{"formula": "Mo3Ti4Zn3O20", "sg": "P2/c, no. 13", "xc": "r²SCANh", "ΔE_f [eV atom⁻¹]": -2.52}
{"formula": "ZnSb2", "sg": "I4_122, no. 98", "xc": "r²SCAN+rVV10", "ΔE_f [eV atom⁻¹]": 0.02}
{"formula": "Rh2Te", "sg": "Pnma, no. 62", "xc": "DFT-PBEsol", "ΔE_f [eV atom⁻¹]": -0.15}
{"formula": "CdDyCsSe3", "sg": "Cmcm, no. 63", "xc": "r²SCAN+rVV10", "ΔE_f [eV atom⁻¹]": -1.61}
{"formula": "FeZnO2", "sg": "Pmc2_1, no. 26", "xc": "r²SCAN+U", "ΔE_f [eV atom⁻¹]": -1.53}
{"formula": "wurtzite aluminium antimonide", "xc": "DFT (r2SCAN)", "ΔE_f [eV atom⁻¹]": -0.26, "measured": "AlSb (sphalerite, F-43m): formation enthalpy -12.44 kcal/mol (298 K, extrapolated from 800 K with constant ΔCp, solid-electrolyte emf)"}
{"formula": "Ba16GeO17", "sg": "P2_1/m, no. 11", "xc": "r²SCAN+rVV10", "ΔE_f [eV atom⁻¹]": -2.75}
{"formula": "CrFeF6", "sg": "R-3, no. 148", "xc": "r²SCAN+U", "ΔE_f [eV atom⁻¹]": -2.84}
{"formula": "Sn2Ge", "sg": "Pnna", "xc": "DFT (r2SCAN)", "ΔE_f [eV atom⁻¹]": 0.06}
{"formula": "ordered MgTe0.5Se0.5", "sg": "P6_3/mmc, no. 194", "xc": "r²SCAN+rVV10", "ΔE_f [eV atom⁻¹]": -1.21}
{"formula": "MnBa2Te6", "sg": "Amm2, no. 38", "xc": "r²SCAN+rVV10", "ΔE_f [eV atom⁻¹]": -1.01}
{"formula": "Ta3BiS6", "sg": "P-62m, no. 189", "xc": "DFT (r2SCAN)", "ΔE_f [eV atom⁻¹]": -1.07}
{"formula": "rhombohedral zinc orthogermanate", "xc": "DFT (r2SCAN)", "ΔE_f [eV atom⁻¹]": -1.73}
{"formula": "Be2Ni2P", "sg": "P3m1, no. 156", "xc": "DFT (r2SCAN)", "ΔE_f [eV atom⁻¹]": -0.44}
{"formula": "rock-salt ZnO", "sg": "Fm-3m", "xc": "DFT (r2SCAN)", "ΔE_f [eV atom⁻¹]": -1.53, "measured": "ZnO (wurtzite, P63mc): formation enthalpy -83.2 kcal/mol"}
{"formula": "Sc5Si2S3", "sg": "Pmmn, no. 59", "xc": "DFT (r2SCAN)", "ΔE_f [eV atom⁻¹]": -1.61}